Crystal; Symmetry; Case; Theory; Remark; Bader charge of the Ru atom (defect charge -2) [e]
triclinic ordered GeSe0.25S0.75; P-1, No. 2; substitutional ruthenium on the germanium site, chemically ordered alloy, 2i site, 3 S neighbors, mean bond length 2.44 Å; r²SCAN+rVV10; this charge state isn't settled; 0.20